DFT results

Q: What does ωB97M-V//ωB97X-D3(BJ) give for gaseous Ni(EtCp)2⁻ (rearranged, anion of: bis(ethylcyclopentadienyl)nickel)?
A: The ground-state spin multiplicity is 2.